1. the reaction Ir(PF3)2* → Ir(PF3)* + PF3* on Ir(111): rev-vdW-DF2 (remark: the saddle has no imaginary mode on a rigid slab) stretched Ir-P bond length in the TS geometry (bond breaking) 2.87 Å, q_Bader(ads) at the TS 0.09 e, ZPE correction to the forward barrier -0.01 eV